Calculated properties

monoclinic InGaZnO4 (P2/m, no. 10), nitrogen substitutional on oxygen, ordered cation arrangement, at the O site with 2 Ga and 2 Zn nearest neighbours, mean distance 2.03 Å, net magnetization 2 μB in charge state +1 and 1 μB in charge state 0, metastable structure in charge state +1 by HISS (remark: one charge is never the lowest (negative U); this method missed its lab check) → transition level above valence band (+1/0) 0.76 eV, transition level below conduction band (+1/0) 3.29 eV
an extra Co atom in borosilicate glass with four B to 15 Si, mean over cells' lowest sites by r²SCAN (remark: not checked against measurements; the glass is a bond-switching model) → transition level above valence band (+2/+1) 1.67 eV, transition level above valence band (+1/0) 4.01 eV, transition level above valence band (0/-1) 4.65 eV
wurtzite GaN, silicon substitutional on nitrogen, minimum-energy configuration at every charge state by DD-r²SCAN (remark: not checked against measurements) → transition level above valence band (0/-1) 2.06 eV, pressure coefficient of the transition level's height above the valence band (0/-1) 8 meV/GPa, pressure coefficient of the transition level's depth below the conduction band (0/-1) 30 meV/GPa; vs experimental value: GaN (P63mc): defect level above the valence band = 0.19 eV (for Si, acceptor, N site)
orthorhombic ordered Hf0.5Zr0.5O2 (Cmmm, no. 65), interstitial arsenic by HSE (remark: a lower state may be missing; a charge may not be stable; the host's gap may be too narrow; this method missed its lab check) → transition level above valence band (-3/-4) 4.91 eV, transition level below conduction band (-3/-4) 0.41 eV
hexagonal BN, interstitial silicon by HSE (remark: a lower state may be missing; the host's gap may be too narrow; this method missed its lab check) → transition level above valence band (-1/-2) 4.70 eV, transition level below conduction band (-1/-2) 0.82 eV
diamond cubic Si (Fd-3m), As on Si's site next to C on Si's site, in its lowest form at each charge by r²SCAN (remark: the pair may not be bound) → transition level above valence band (0/-1) 0.63 eV, pressure coefficient of the transition level's height above the valence band (0/-1) -4 meV/GPa, pressure coefficient of the transition level's depth below the conduction band (0/-1) -13 meV/GPa
Mo_i (intralayer) in free-standing monolayer 2H-MoS2 by r²SCAN+rVV10+SOC (remark: the same atoms are lower as another defect; such values missed their lab check) → transition level above valence band (+1/0) 0.20 eV, transition level below conduction band (+1/0) 1.53 eV, transition level relative to the vacuum level (+1/0) -5.92 eV, transition level above valence band (0/-1) 1.95 eV, transition level below conduction band (0/-1) -0.22 eV, transition level relative to the vacuum level (0/-1) -4.18 eV
an extra Ru atom in amorphous Ga2O3, mean over cells' lowest sites by HSE06 on r²SCAN geometries (remark: not checked against measurements; a learned potential made the glass; an electronic state is unsure) → transition level above valence band (+3/+1) 2.79 eV
4H-SiC (P63mc, no. 186), interstitial silver, overall spin moment 1 μB when the defect charge is 0, 0 μB when it is -1, metastable arrangement when it is 0 by HSE (remark: one charge is never the lowest (negative U)) → transition level above valence band (0/-1) 2.08 eV, transition level below conduction band (0/-1) 1.06 eV
interstitial Si inside the layer of free-standing monolayer MoSi2N4 by r²SCAN+rVV10 (remark: the same atoms are lower as another defect; such values missed their lab check) → transition level above valence band (+1/0) 0.37 eV, transition level below conduction band (+1/0) 1.54 eV, transition level relative to the vacuum level (+1/0) -5.11 eV, transition level above valence band (0/-1) 2.11 eV, transition level below conduction band (0/-1) -0.21 eV, transition level relative to the vacuum level (0/-1) -3.36 eV
α-Al2O3, hafnium substitutional on aluminum, total magnetic moment 0 μB for q = +1 and 1 μB for q = 0 by r²SCAN (remark: this method missed its lab check) → transition level above valence band (+1/0) 5.95 eV, transition level below conduction band (+1/0) 1.20 eV
substitutional Co on the W site with an adjacent H adatom in freestanding single-layer 2H-WS2 by HSE (remark: such values missed their lab check) → transition level above valence band (+1/0) 0.43 eV, transition level below conduction band (+1/0) 1.93 eV, transition level relative to the vacuum level (+1/0) -5.68 eV, transition level above valence band (0/-1) 1.53 eV, transition level below conduction band (0/-1) 0.83 eV, transition level relative to the vacuum level (0/-1) -4.59 eV